{"formula": "Ni₈Th₃Ge₈(001)", "sg": "I4/mmm, #139", "xc": "r2SCAN", "adsorption energy of whole H2O in r2SCAN [eV]": -0.18}
{"formula": "SnInScHgS₆", "sg": "P2/c, #13", "xc": "r2SCAN+rVV10", "volume [Å³ per atom]": 23.3}
{"formula": "In2Se3", "sg": "R3m", "xc": "the study of doping limits (r2SCAN+rVV10, against HSE06's band edges)", "p-type doping limit above the valence-band top [eV]": 0.25}
{"formula": "Na₂SO₃", "sg": "P-3, #147", "xc": "r2SCAN", "net moment [μB per atom]": 0.00}
{"formula": "P₁₅S₂", "sg": "P-1, #2", "xc": "r2SCAN+rVV10", "exfoliation energy [meV/Å²]": 23.4}
{"formula": "In₁₅FeP₁₆", "sg": "I-43m, #217", "xc": "r2SCAN+rVV10", "net moment [μB per atom]": 0.00}
{"formula": "Hf₂CrN₄", "sg": "Fd-3m, #227", "xc": "r2SCAN", "largest atomic moment [μB]": 1.66, "magnetisation [T]": 0.00, "lead of parallel spins over the best other order [meV per magnetic atom]": -9}
{"formula": "GaAlN2", "sg": "Pmc21", "xc": "r2SCAN", "energy of formation [eV per atom]": -1.14}
{"formula": "ScCl₂(0001)", "sg": "P6₃/mmc, #194", "xc": "r2SCAN+D4", "surface energy [J/m²]": 0.09}
{"formula": "LaSrPSe", "sg": "P4/mmm, #123", "xc": "HSE06", "volume [Å³ per atom]": 28.9}
{"formula": "Ba4O(O2)3", "sg": "C2/m", "xc": "r2SCAN", "net moment [μB per atom]": 0.00}
{"formula": "AlAu₃ReSi", "sg": "P4/nmm, #129", "xc": "r2SCAN", "net moment [μB per atom]": 0.00}
{"formula": "Bi₂LiNaSe₄", "sg": "R-3m, #166", "xc": "G0W0 with spin-orbit coupling", "calculated band gap [eV]": 1.19}
{"formula": "PbHf6O13", "sg": "P-1", "xc": "r2SCAN", "bulk modulus [GPa]": 170}
{"formula": "Mg23Cd7AuGaO32", "sg": "Cm", "xc": "r2SCANh", "calculated band gap with spin-orbit coupling [eV]": 2.43, "density [g/cm³]": 4.32, "energy above competing phases [meV/atom]": 129}
{"formula": "LiFe2Ir4Ga", "sg": "Pmm2", "xc": "r2SCAN", "volume [Å³ per atom]": 13.5}
{"formula": "Ni₁₂LiCsSb₂O₁₈", "sg": "Cm, #8", "xc": "a learned potential, on slabs that it relaxed and DFT didn't", "mean surface energy of the equilibrium shape, from slabs that a learned potential relaxed and DFT didn't [J/m²]": 0.77, "share of the equilibrium shape on its main form of face, from slabs that a learned potential relaxed and DFT didn't [%]": 53, "flatness of the equilibrium shape, from slabs that a learned potential relaxed and DFT didn't": 2.85, "elongation of the equilibrium shape, from slabs that a learned potential relaxed and DFT didn't": 1.02, "sphericity of the equilibrium shape, from slabs that a learned potential relaxed and DFT didn't": 0.74}
{"formula": "Be₃Pd₂Rh₃", "sg": "P4/mmm, #123", "xc": "LDA", "remark": "the magnetic order is undecided", "largest atomic moment [μB]": 0.63, "magnetisation [T]": 0.12, "size of the spin polarisation at Fermi level [%]": 20, "lead of parallel spins over the best other order [meV per magnetic atom]": 1}
{"formula": "Sr5Rh16O32", "sg": "P1", "xc": "r2SCAN", "volume [Å³ per atom]": 11.6}
{"formula": "CuZn3B6O13", "sg": "Cm", "xc": "r2SCAN+U", "remark": "the magnetic order is undecided", "largest atomic moment [μB]": 0.74, "magnetisation [T]": 0.06, "lead of parallel spins over the best other order [meV per magnetic atom]": 0.0}
{"formula": "HgPt₄La", "sg": "F-43m, #216", "xc": "r2SCAN", "bulk modulus [GPa]": 166}
{"formula": "Sn₆CrGe₆Te₁₃", "sg": "P1, #1", "xc": "PBEsol", "shear modulus [GPa]": 26, "Young's modulus [GPa]": 65}
{"formula": "Ba4LaSbSe4", "sg": "I4/m", "xc": "r2SCAN+rVV10", "net moment [μB per atom]": 0.00}
{"formula": "MoB₂", "sg": "P6₃/mmc, #194", "case": "slab: large", "xc": "r2SCAN", "remark": "−1.09 eV and −1.05 eV on other faces", "adsorption energy of NH3 by r2SCAN [eV]": -1.26}